First-principles data

Compound & Case & Method & Remark & Result \\
\hline
single interstitial Be atom in a-MoN & largest interstitial voids as initial sites, relaxed, arithmetic mean over sites & DFT (r2SCAN) & a learned potential made the glass & atomic magnetic moment of Be at a local energy minimum 0 Bohr magnetons; separation of the beryllium atom from its closest neighbor in the relaxed state 1.67 angstrom \\
single interstitial Be atom in a-Ta$_{50}$N$_{32}$O$_{18}$ & largest interstitial voids as initial sites, relaxed, arithmetic mean over sites & DFT (r2SCAN) & a learned potential made the glass & magnetic moment of Be at the saddle point of the lowest-barrier hop 0 Bohr magnetons; NN distance of Be (saddle point, lowest-barrier hop) 1.55 angstrom \\
single interstitial Be atom in a-Cu$_{50}$Ta$_{50}$ & largest interstitial voids as initial sites, relaxed, arithmetic mean over sites & DFT (r2SCAN) & a learned potential made the glass & magnetic moment of Be at the saddle point of the lowest-barrier hop 0 Bohr magnetons; NN distance of Be (saddle point, lowest-barrier hop) 2.06 angstrom \\